Computed values

Within r2SCAN+rVV10, Zr(NEtMe)4 adsorbed on Si(100)-(2×1), with one Cl on each dimer atom (intact molecule, surface coverage 0.42 nm^-2) (remark: not checked against measurements; the gap nearly closes, so it's sensitive to the cell and method) is found to have an E$_{ads}$ (negative for stable adsorption) of -0.68 eV.
SiH4 adsorbed on amorphous SiO2 with 4.1 F per nm² (coverage 0.69 per nm², intact) was studied in RPA+rSE@PBEsol//r2SCAN+rVV10 (remark: not checked against measurements; one small patch, and a learned potential made the glass; the surface is metastable, as it has a lower form), where its E$_{ads}$ (negative for stable adsorption) equals -0.25 eV.
Within r2SCAN+rVV10, fluorinated m-HfO2(-111) (18.3 F/nm²) with adsorbed AlCl3 (coverage 0.76 × 10¹⁴ cm⁻², molecular state) (remark: not checked against measurements; counts from the monomer, though the vapour can be largely dimers; the surface is metastable, as it has a lower form; a bond of the surface opens) is found to have an E$_{ads}$ (negative for stable adsorption) of -1.54 eV.
Within HSE06-D3//r2SCAN+rVV10, thiophene adsorbed on bare α-Al2O3(0001) (coverage 0.73 per nm², intact) (remark: not checked against measurements) is found to have an E$_{ads}$ (negative for stable adsorption) of -1.22 eV.